Calculated properties

At the DFT (r2SCAN) level, one impact of a neutral 25 eV Ar atom on chlorinated HfO₂(-111) (monoclinic) with 2.3 terminal Cl and 6.9 bridging Cl per square nanometre (normal incidence, aimed at a point 0.1 Å from the middle of the widest gap between the top atoms, trajectory passing 0.14 Å from O 0.6 Å below the top and 1.89 Å from Hf 0.1 Å below the top, slab at 0 K) (remark: not checked against measurements; one trajectory, not a mean) shows a total-energy difference, final state (relaxed slab, departed species at rest) minus initial state (undisturbed slab, free projectile) of 2.25 eV.

According to DFT (r2SCAN), one impact of a neutral 50 eV Ar atom on α-cristobalite SiO₂ (101) with 4.9 Q3 silanols/nm², after 2.5 HF/nm² was added (θ = 0°, impact point 0.1 Å from the uppermost Si atom, impact parameter 0.65 Å to an F at +0.4 Å and 0.10 Å to an Si at −1.1 Å relative to the top, Ts = 0 K) (remark: not checked against measurements; a longer run might end differently; an atom too slow to escape was removed all the same; one trajectory, not a mean) has a total-energy difference, final state (relaxed slab, departed species at rest) minus initial state (undisturbed slab, free projectile) of 5.09 eV.

According to PBEsol on r2SCAN geometries, one impact of a neutral 25 eV Br atom on β-Si₃N₄(0001), bare and reconstructed (at normal incidence, aim 0.1 Å from the highest Si, passing 0.10 Å from Si 0.6 Å beneath the top and 1.66 Å from N at the top, slab at T = 0 K) (remark: not checked against measurements; one trajectory, not a mean; too near zero to tell its sign) has a ΔE_final of the relaxed Br-holding slab and everything that left it, at rest, relative to the untouched slab plus free Br of -0.21 eV.

At the PBEsol on r2SCAN geometries level, one impact of a neutral 50 eV Ar atom on O/Mo(110) (2×1), θ = 0.5 ML, threefold-hollow adsorption (incident at 75° from the normal, on a line that passes 1.74 Å from O 1.1 Å above the top and 1.92 Å from O 1.1 Å above the top, slab at 0 K) (remark: not checked against measurements; one trajectory, not a mean) shows a total-energy difference, final state (relaxed slab, departed species at rest) minus initial state (undisturbed slab, free projectile) of 0.34 eV.

According to DFT (r2SCAN), one impact of a neutral 25 eV Ar atom on reconstructed F-terminated amorphous Al₂O₃ (vertical incidence, aimed 0.1 Å from the highest Al, line passing 0.84 Å from an F at z = +1.3 Å and 0.10 Å from an Al at z = 0 (z up from the top), slab 0 K) (remark: not checked against measurements; one trajectory, not a mean; a learned potential made the glass) has a total-energy difference, final state (relaxed slab, departed species at rest) minus initial state (undisturbed slab, free projectile) of 1.40 eV.

At the RPBE on r2SCAN geometries level, one impact of a neutral 25 eV Xe atom on Br-terminated Si(100)-(2×1) (one Br per dimer atom) (vertical incidence, aimed 0.1 Å from the highest Si, line passing 0.77 Å from an Br at z = +2.1 Å and 0.10 Å from an Si at z = 0 (z up from the top), slab 0 K) (remark: not checked against measurements; one trajectory, not a mean) shows a total-energy difference, final state (relaxed slab, departed species at rest) minus initial state (undisturbed slab, free projectile) of 5.62 eV.

At the r2SCAN+rVV10 on r2SCAN geometries level, one impact of a neutral 25 eV Ar atom on Si₀.₅Ge₀.₅(100)-(2×1):H surface with one H bonded to each dimer atom (vertical incidence, aimed 0.1 Å from the highest Si, line passing 0.50 Å from an H at z = +1.4 Å and 0.10 Å from an Si at z = 0 (z up from the top), slab 0 K) (remark: not checked against measurements; a longer run might end differently; not converged with the k-mesh; one trajectory, not a mean) shows a total-energy difference, final state (relaxed slab, departed species at rest) minus initial state (undisturbed slab, free projectile) of 6.81 eV.